compound; space group; functional; remark; net magnetic moment [μB per atom]
ScZr2TlB5; P-3m1; DFT-r2SCAN; -; 0.00
MoGa31Sn8Sb16Te7I; Cm; r²SCAN+rVV10; the magnetic order is undecided; 0.00
Ti2Al2N; P-3m1; DFT-r2SCAN; -; 0.00
Bi2Fe4O9; Pbam; DFT-r2SCAN; -; 0.00
Ni7O8; Fm-3m; r²SCAN+U; -; 0.00
Cu3AuO4; P-6m2; DFT-r2SCAN; -; 0.45
Ce6InO12; P-3m1; DFT-r2SCAN; the magnetic order is undecided; 0.05
Bi3S4; R-3m; r²SCAN+D4; -; 0.00
InBrF2; C2221; DFT-r2SCAN; -; 0.00
Ba24Th7PaSbS55; Cm; r²SCAN+rVV10; -; 0.00
Hf3Ta5C6N3; P-31m; DFT-r2SCAN; -; 0.00
Na2IrN; Immm; DFT-r2SCAN; -; 0.00
Cs3GeTe3; C2/c; r²SCAN+rVV10; -; 0.00
1T'-WTe2; P21/m; r²SCAN+rVV10; -; 0.00
SrSi4O9; Pbcm; DFT-r2SCAN; -; 0.00
ScZr5C6; C2/m; DFT-r2SCAN; -; 0.00
AlTa4Te4; Pbam; r²SCAN+rVV10; -; 0.00
PbSb3(N3)12; P1; r²SCAN+rVV10; -; 0.00
Be4AlC2N; P3m1; DFT-r2SCAN; -; 0.00
CaTaN2; Fd-3m; DFT-r2SCAN; -; 0.00
NiPdP4; P21/c; r²SCAN+rVV10; -; 0.00
GaSnSbO6; P42nm; DFT-HSE06; -; 0.00
hexagonal Pd2Si; -; DFT-r2SCAN; -; 0.00
K10NaLa9H2O18; C2/m; DFT-r2SCAN; -; 0.00